Computed values

Q: What does HSE12 give for Hf₂GeSb [R3m, rhombohedral]?
A: The density of states within about 0.4 eV of the Fermi level is 0.375 states/eV per atom.

Task: estimate the HSE06 result for a (100) surface slab of ordered Mg₀.₂₅Zn₀.₇₅O (around 11 Å in thickness).
Answer: theoretical band gap 2.8 eV

Task: estimate the HSE06 result for Au substituting for Mg (site 2 of 2) in Mg2ZnWO6 [R3] (1 in 8).
Answer: theoretical widest gap near the Fermi level 1.817 eV, theoretical gap between filled and empty levels 0.000 eV, net spin moment of the cell 1 μB and largest spin moment on one atom 0.544 μB

Task: estimate the PBEsol result for Ag2Se [Pnma].
Answer: theoretical band gap 0.0 eV
As measured, Ag2Se (phase not stated) has a band gap of 0.15 eV (298 K, direct).

Q: What does PBEsol give for the (110) surface of Zr2AuB2 [Cmmm] (12.2 Å film)?
A: The work function is 3.5 eV.

Task: estimate the LDA result for the ordered PbS₀.₅Te₀.₅ (001) surface [C2/m, monoclinic] (14.3-Å-thick slab).
Answer: ionization potential 4.3 eV

Task: estimate the PBEsol+DMFT result for CrFe₂Al [P4/mmm, tetragonal].
Answer: largest lasting moment of a d shell in the paramagnet 0.597 μB and largest instantaneous moment of a d shell 2.072 μB

Task: estimate the r²SCAN result for the neutral W self-interstitial in Zr₃WN₆ [Cmc2₁, orthorhombic] (40-atom cell, chemical potentials of the pure elements).
Answer: formation energy 4.4 eV

Task: estimate the PET-MAD-S 1.6 (machine-learned potential) result for substitutional Au on the Ag site in AgCu₂ [P3̄m1, trigonal] (site fraction 1/9).
Answer: substitution energy -0.3 eV

Q: What does r²SCAN give for the Sr₂RuGa₃ (101̄0) surface [P6₃/mmc, hexagonal] (9.9-Å-thick slab)?
A: The surface energy is 0.7 J/m².

Task: estimate the HSE06 result for CaPb3Ge2O8 [C2].
Answer: mean electron effective mass 1.21 electron masses

Q: What does PBEsol give for substitutional As on the S site (site 5 of 6) in Cd₂Hg₃ZnS₆ [P3m1, trigonal] (site fraction 1/24)?
A: The substitution energy is 2.0 eV.

Q: What does PBEsol give for substitutional Ce on the Y site (site 1 of 2) in cubic Y₂O₃ (site fraction 1/16)?
A: The lattice constant a is 10.57 Å, the mean distance from the doped site to its 6 nearest neighbours is 2.345 Å and the change in volume per atom is 0.909 %.

Q: What does optB86b-vdW give for substitutional Sn on the C site in Si₃CGe₂ [C222₁, orthorhombic] (site fraction 1/4) (remark: doubtful: it includes the strain energy of another functional's geometry)?
A: The substitution energy is 1.3 eV.

Task: estimate the PBEsol result for a neutral Sc vacancy (next to 10 Al, 2 Sc and 2 Zn) in Sc2ZnAl3 [Pmm2] (36-atom cell, from the pure elements).
Answer: formation energy 3.0 eV

Q: What does PBEsol give for substitutional F on the C site in Zr₂C [C2/m, monoclinic] (site fraction 1/12)?
A: The density of states within about 0.4 eV of the Fermi level is 0.600 states/eV per atom.

Q: What does HSE06 give for Sn7Si5 [Cm]?
A: The energy of mixing from Si and Sn in the Cmcm structure is 127.5 meV/atom.

Q: What does LDA give for the TlHfS₂Cl (001) surface [P2₁/m, monoclinic] (8.4-Å-thick slab)?
A: The theoretical smallest direct gap is 1.502 eV.

Q: What does r²SCAN give for Al₂Te₃ [R3̄, rhombohedral]?
A: The formation energy is -0.4 eV per atom.
In experiments on Al2Te3 (phase not stated), the formation enthalpy is -78 kcal/mol (298 K, combustion microbomb calorimetry).

Q: What does r²SCAN give for the ThNiSi (100) surface [I4₁md, tetragonal] (8.1-Å-thick slab)?
A: The mean distance to the nearest neighbour is 2.513 Å, the distance between the film's outermost nuclei is 6.221 Å and the shortest distance between two atoms is 2.262 Å.

Q: What does PBEsol give for the (11-20) surface of TiAlN2 [R-3m] (8.7 Å film)?
A: The density of states within about 0.2 eV of the Fermi level is 0.436 states/eV per atom.

Q: What does r²SCAN give for the ZrNi₂Ge₃ (001) surface [I4/mmm, tetragonal] (11.9-Å-thick slab)?
A: The surface energy is 1.3 J/m².

Task: estimate the r²SCAN result for Rh₄CoNi₅ [C2/m, monoclinic].
Answer: net magnetic moment 1.0 μB per atom

Task: estimate the HSE06+D3 result for a two-dimensional (2D) nanosheet of ordered In₀.₂₅Ga₀.₇₅Se₀.₇₅S₀.₂₅ [Pm, monoclinic] (layer count 2) (remark: doubtful).
Answer: electron affinity 3.6 eV

Task: estimate the r²SCAN result for neutral Ag on the Al site (site 1 of 2) in Sc₄AgAl₃ [Pmmm, orthorhombic] (32-atom cell, chemical potentials of the pure elements).
Answer: formation energy 0.4 eV

Q: What does vdW-DF-C09 give for the ZrMnGe (010) surface [Pnma, orthorhombic] (3.7-Å-thick slab)?
A: The density of states within about 0.2 eV of the Fermi level is 0.971 states/eV per atom, the spin polarisation near the Fermi level is -39.20 % and the largest spin moment on one atom is 3.308 μB.

Task: estimate the HSE06 result for a (100) surface slab of Zr₂Nb (around 8 Å in thickness).
Answer: theoretical band gap 0.0 eV

Q: What does r²SCAN give for substitutional Ni on the Ru site in WC-type RuB (site fraction 1/18)?
A: The lattice constant a is 2.861 Å, the lattice constant c is 2.822 Å, the mean distance from the doped site to its 6 nearest neighbours is 2.174 Å and the change in volume per atom is -0.468 %.

Q: What does rev-vdW-DF2 give for the Au₃InSbBi (100) surface [P2₁/m, monoclinic] (14.8-Å-thick slab)?
A: The work function is 4.4 eV.

Task: estimate the HSE06 result for the neutral Co vacancy in Co₂In₃ [P3̄m1, trigonal] (30-atom host supercell, In-rich regime) (remark: doubtful: it includes the strain energy of another functional's geometry).
Answer: formation energy -1.6 eV

Task: estimate the r2SCAN+D3(BJ)-ATM result for the Sc₃RhGa₂ (110) surface [P4/mmm, tetragonal] (7.0-Å-thick slab).
Answer: theoretical band gap 0.0 eV

Q: What does r²SCAN give for neutral Sn on the Rh site in La₃Rh₂PtSn₃ [P31m, trigonal] (27-atom supercell)?
A: The mean outward shift of the defect site's first shell of neighbours is 0.133 Å and the largest shift of a host atom is 0.169 Å.